First-principles data

Compound  Space group  Theory  Bulk modulus B_0 [GPa]  experiment
TaNbFe  Fmmm  PBEsol  225  -
tetragonal Ca2Ir4InSi3  P-4m2  SevenNet-l3i5 (machine-learned potential)  142  -
tetragonal rutile tin(IV) oxide  -  MACE-MPA-0 (machine-learned potential)  174  bulk modulus 212.31 GPa (rutile, 298 K, adiabatic, Hill average from single-crystal constants, ultrasonic pulse)
hexagonal CsKPdSi2  P-6m2  vdW-DF-C09  22  -
hexagonal Pd2Cd  P63/mmc  PET-MAD-S 1.6 (machine-learned potential)  133  -
rhombohedral La3Se4  R-3m  r2SCAN+rVV10  33  -
rhombohedral Y4SeS2  R-3m  MACE-MPA-0 (machine-learned potential)  69  -
CsK5P2  P3m1  r2SCAN  15  -